a 2-atom Cu cluster on Mo(110), with half a layer of O in threefold hollows (2×1), lowest form found, unreacted with the surface / PBEsol (remark: the same calculation in r2SCAN+rVV10 missed its lab check; rests on an intact structure that is metastable against reacting with the surface) / cluster binding energy per atom vs. separated adatoms on the surface (positive = bound) 0.20 eV / ΔE for detaching one adatom to infinite separation on the surface 0.39 eV / energy per atom above the bulk-metal reference 0.87 eV / average binding energy per atom of the supported cluster, free-atom reference (positive = bound) 3.21 eV
parallel-stacked bilayer InSe halfway between the AbbA BccB and AbbA CaaC stackings, biaxial strain of +4%, stacking sequence read from the bottom up, capital letters denote anions / optB86b-vdW (remark: not checked against measurements; sensitive to the choice of valence shells) / ΔE_stack w.r.t. AbbA BccB 26.92 meV per unit cell / vdW gap d_vdW (atomic plane to atomic plane) 3.076 angstrom
bare bixbyite In2O3(111), reaction SiMe3(NMe2) → SiMe3* + NMe2* (dissociative adsorption), 1.78 nm² surface cell / rev-vdW-DF2//r2SCAN+rVV10 (remark: not checked against measurements) / adsorption energy before reaction (negative if bound) -1.12 eV / E(product) − E(separated reactants) -1.77 eV / reaction energy ΔE, separated reactants → product, at the most favorable site found -1.99 eV
AlCl2I(a) → AlCl2(a) + I(a) on the Al-terminated (001) face of θ-CuAl2 / r2SCAN+rVV10//rev-vdW-DF2 (remark: the same calculation in rev-vdW-DF2 missed its lab check) / activation energy from the adsorbed reactant 0.32 eV / apparent activation energy relative to the gas-phase reactant -1.64 eV
single Au atom on Te-deficient freestanding monolayer 1H-MoTe2, one Te atom removed from the top surface, as adsorbed, incident from above, supercell with 62 atoms in the sheet / HSE06+rVV10 on r2SCAN+rVV10 geometries / ε_HOMO relative to E_vac on the atom's side -5.01 eV / E_LUMO vs. vacuum level on the side with the atom -4.14 eV
Ir(111) (clean surface), Ru atom (bonded to 6 C, and to 3 Ir of the surface) of intact adsorbed RuCp2, surface coverage 0.98 nm⁻² / r2SCAN on r2SCAN+rVV10 geometries (remark: partly dissociated, with a bond stretched by over 18%; at best metastable, as a reacted form is lower) / Q_Bader of Ru (ground state) 0.57 e / Q_Bader of Ru (final state, incl. core-hole charge) 0.19 e / screening electrons gained by the adsorbate with the core hole (Bader count, which overstates charge transfer) 1.09
gas-phase dissociative electron attachment e⁻ + BMe2(SMe) → BMe2⁻ + SMe / r2SCAN-D4//ωB97X-D3(BJ) (remark: not checked against measurements) / thermodynamic threshold (T = 0 K) 4.50 eV
the reaction TaBr5* + AlI2* → TaBr4* + AlBrI2* on Al-terminated Al3Ta(110) / optB88-vdW//rev-vdW-DF2 (remark: the same calculation in rev-vdW-DF2 missed its lab check; close to its periodic image, so may depend on the cell's size; the top lies below the separated reactants or products) / energy barrier measured from the isolated adsorbed reactants -0.02 eV
ZnTe [F-43m], slip by 1/2[1-10] on (111), in the shuffle set, under 3% tensile strain along the plane's normal, counting the work against that constant stress / r2SCAN (remark: not checked against measurements) / unstable stacking fault energy γ_usf with relaxation only normal to the slip plane 735 mJ/m² / u_max/u_slip on the γ-line, with relaxation only perpendicular to the slip plane 0.5 / maximum restoring stress, relaxation along the plane normal only 5.73 GPa
(112) surface of tetragonal (P42/nmc) HfO2, indexed on the primitive cell, bare, lowest termination found / r2SCAN+rVV10 (remark: not checked against measurements) / surface energy 2.06 J/m²
CH3C* → CH3* + C* on W(110) / optB88-vdW//rev-vdW-DF2 (remark: the same calculation in rev-vdW-DF2 missed its lab check) / activation energy from the adsorbed reactant 1.75 eV
gas-phase dissociative ionization e⁻ + AlEtCl → AlCl + C2H5⁺ + 2 e⁻ / CCSD(T)//ωB97X-D3(BJ) (remark: not checked against measurements) / thermodynamic threshold (T = 0 K) 9.29 eV
polar Pca2₁ Hf0.5Zr0.5O2 containing Cr on 6.25% of cation sites together with compensating O-site vacancies on 1.56% of O sites, zero external stress, random alloy modelled by one Hf15Zr15Cr2O63 SQS / r2SCAN+rVV10 / ECN(Cr) 5.4 / mean bond length at Cr sites 2.002 angstrom / ECN(Hf) 6.6 / mean bond length at Hf sites 2.125 angstrom / ECN(Zr) 6.6 / mean bond length at Zr sites 2.139 angstrom
TiN/Zn0.67Mg0.33O/TiN stack in short circuit ((0001)-oriented wurtzite film, N-terminated (111) electrodes), film thickness 8 cation planes, less abundant cation ordered in zigzag chains, rock-salt-structured TiN strained in-plane to match the film, atomically sharp interfaces, single-domain state / r2SCAN+rVV10 (remark: not checked against measurements; the electrode is strained by up to 6.1%; an electrode reconstructed; a band edge is near the Fermi level in r2SCAN+rVV10, so carriers may spill into the film) / P_z(film center)/P_z(bulk) 102 %
amorphous indium gallium zinc oxide with an atomic ratio of In:Ga:Zn = 4:2:3, O atom (bonded to 2 In, 1 Ga and 1 Zn; 3.22 Å from the defect) at interstitial H (charge -1; as H on metal; nearest metals In at 1.8 Å, Zn at 2.3 Å, In at 2.8 Å, Zn at 3.0 Å and Zn at 3.1 Å) / HSE06 on r2SCAN geometries (remark: such values missed their lab check; a learned potential made the glass; usually not the lowest form at this charge) / C_Q(¹⁷O) 1.82 MHz
β-Si3N4(0001) (NH2: 6.0 nm⁻², NH: 6.0 nm⁻²), etch step (*N)2(*NH)Si(OH) + HF(g) → (*N)2SiF(OH)···*NH2 (HF adding across the Si-N back bond (to *NH)), 1.50 nm² surface cell / HSE06-D3(BJ)//r2SCAN+rVV10 with a CCSD(T) cluster correction (remark: r2SCAN+rVV10 missed its lab check on barriers; a higher saddle may lie on the way) / energy barrier from the adsorbed reactants to the transition state 1.44 eV / energy of the transition state with respect to the infinitely separated reactants 0.83 eV / reverse barrier 0.28 eV